Q: What does BLYP give for Ba2CoReO6 (Fm-3m) (remark: not the ground state)?
A: The maximum local spin moment is 2.227 μ_B.

Q: What does HSEsol+SOC give for a (010) slab of BaSI (C2/m, no. 12) (thickness t = 12.7 Å)?
A: The ionization energy is 5.17 eV.